gas-phase protonolysis TS for Ta(CH$_{3}$O)$_{2}$(CH$_{3}$)Cl$_{2}$ + CH$_{3}$OH → Ta(CH$_{3}$O)$_{3}$Cl$_{2}$ + CH$_{4}$, singlet path
functional: ωB97X-D3(BJ)
length of the Ta-C bond being cleaved: 2.39 Å
order of the breaking tantalum-carbon bond from Mayer analysis: 0.65
length of the H-O bond being cleaved: 1.20 Å
order of the breaking hydrogen-oxygen bond from Mayer analysis: 0.45
d(Ta–O) of the forming bond: 2.12 Å
Mayer bond index for the forming Ta-O bond: 0.55

gas-phase reaction (C5H5)Ta(CO)4 + PH$_{3}$ → Ta(PH$_{2}$)(CO)$_{4}$ + C5H6
functional: ωB97X-D3(BJ)
R_Ta–C (reacting bond in reactant 1): 2.39 Å
Mayer bond order in reactant 1 of the Ta–C bond involved in the reaction: 1.89
q$_{Hirshfeld}$(Ta) in the first reactant: 0.17 e
d(H–P) of the reacting bond in the second reactant: 1.42 Å
Mayer bond order (MBO) of the reactive H–P bond in the second reactant: 0.98